First-principles data

LaMoN3 (space group R3c) was studied in HSE06 hybrid DFT, where its calculated smallest direct gap equals 2.35 eV and its calculated band gap including spin-orbit coupling equals 1.92 eV.
Within HSE06 hybrid DFT, Cr2VBO6 (space group P-1) is found to have a calculated smallest direct gap of 2.90 eV.
Li6Sr2PbO6 (space group R-3) was studied in r2SCAN meta-GGA, where its calculated smallest direct gap equals 3.68 eV.
Within HSE06 hybrid DFT, Li2Si4O9 (space group C2/c) is found to have a calculated smallest direct gap of 7.36 eV.
Sr3LuScO6 (space group Cmcm) was studied in HSE06 hybrid DFT, where its calculated smallest direct gap equals 4.33 eV and its calculated band gap including spin-orbit coupling equals 4.33 eV.
ferroelectric LiTaO3 (space group R3c) was studied in HSE06 hybrid DFT, where its calculated smallest direct gap equals 5.44 eV, its crystal density equals 7.46 g/cm3 and its formation energy with respect to competing phases equals -38 meV atom⁻¹. Measurements on LiTaO3 (R3c) find a smallest direct gap of 4.9 eV (298 K) and a density of 7.451 g/cm³ (trigonal, 293 K).
MoTe (space group P6_3/m) was studied in HSE06 hybrid DFT, where its calculated smallest direct gap equals 0.29 eV.
CsCuSnS3 (space group P4/mcc) was studied in HSE06 hybrid DFT, where its calculated smallest direct gap equals 2.74 eV, its crystal density equals 3.53 g/cm3 and its formation energy with respect to competing phases equals 17 meV atom⁻¹.